Computed values

We ran PET-OMAD-S (machine-learned potential) on a neutral Zn vacancy (5-fold site) in La2AgZn3Ga4 (P-4m2) (30-atom cell, from the pure elements) and found that its defect formation energy is 0.72 eV. When gallium tantalate (C2/m) is calculated with CHGNet 0.3.0 (machine-learned potential), the volume is 13.0 Å³/atom. When a Cu_Mg center (site 2 of 2) in Mg₂Cd₃Zn₃S₈ (Pm) (1 of 4 replaced) is calculated with DFT-r2SCAN (remark: doubtful: the moment doesn't fit the electron count, so bands are partly filled on this k-mesh), the net spin moment of the cell is 0.824 μB and the largest spin moment on one atom is 0.355 μB. We ran N12 on a F_O center (next to 6 Sr) in Sr₃CaO₄ (Pm3̄m) (1 of 16 replaced) (remark: doubtful: the moment doesn't fit the electron count, so bands are partly filled on this k-mesh) and found that its net spin moment of the cell is 0.776 μB and its largest spin moment on one atom is 0.028 μB. When orthorhombic gersdorffite (nickel arsenic sulfide) is calculated with r²SCAN+rVV10, the density of states within about 0.4 eV of the Fermi level is 0.538 states/eV per atom. We ran DFT-r2SCAN on the (101̄1) surface of Mg₈LaSb₆ (R3̄) (film thickness 13.3 Å) and found that its work function is 3.84 eV. When As substituting for Sn (site 3 of 3) in AuCuSn2 (P-1) (1 in 12) is calculated with DFT-r2SCAN, the lattice constant a is 4.258 Å, the lattice constant b is 5.257 Å, the lattice constant c is 11.20 Å, the mean distance from the doped site to its 6 nearest neighbours is 2.706 Å and the change in volume per atom is -0.855 %. We ran DFT-HSE06 on a Cd_In center in indium niobate (C2/m) (1 of 6 replaced) (remark: doubtful: the run may have ended in a false, metastable or unconverged electronic or spin state) and found that its calculated widest gap near the Fermi level is 4.892 eV and its calculated gap between filled and empty levels is 0.000 eV. When a (001) film of Y2PtSi (about 7 Å thick (on the ordered crystal's own axes)) is calculated with DFT-r2SCAN, the work function is 2.49 eV. When a two-dimensional crystal of PbGe₂Br₆ (C2/m) (N = 3 layers) is calculated with DFT (LDA), the electron affinity is 4.62 eV. We ran r²SCAN+rVV10 on a neutral V_Pt center (site 4 of 5) in Pt₅Cu₃ (P1) (copper-rich, 24 atoms/cell) and found that its defect formation energy is 1.29 eV. We ran DFT-HSE06 on the (110) surface of IrRh₄ (I4/m) (film thickness 8.5 Å) and found that its density of states within about 0.2 eV of the Fermi level is 1.017 states/eV per atom. When the (112̄0) surface of Zr₄ZnGaC₂ (P6̄m2) (film thickness 4.9 Å) is calculated with DFT-r2SCAN, the mean distance to the nearest neighbour is 2.287 Å, the distance between the film's outermost nuclei is 3.223 Å and the shortest distance between two atoms is 2.142 Å. We ran OFR2 on a Na_Sr center in SrAuSbSe₃ (P2₁/m) (1 of 4 replaced) and found that its density of states within about 0.4 eV of the Fermi level is 0.155 states/eV per atom. We ran optB88-vdW on the (001) surface of Sr₃Au₂Sn₂ (C2/m) (film thickness 22.7 Å) and found that its density of states within about 0.2 eV of the Fermi level is 0.697 states/eV per atom. We ran optB88-vdW on the (110) surface of Ca₅Ag₄Zn (P4/mmm) (film thickness 10.3 Å) and found that its density of states within about 0.2 eV of the Fermi level is 0.788 states/eV per atom.